Calculated properties

KCo2F6 (Pmn21) | r2SCAN+U | net magnetic moment: 0.11 μB per atom
SnFe8 (R-3) | r²SCAN | net magnetic moment: 2.32 μB per atom
CuY2KSe4 (Cmcm) | GGA-PBE | net magnetic moment: 0.00 μB per atom
K2CuF4 (potassium tetrafluorocuprate(II)) (Cmce) | r²SCAN (remark: the magnetic order is undecided) | net magnetic moment: 0.14 μB per atom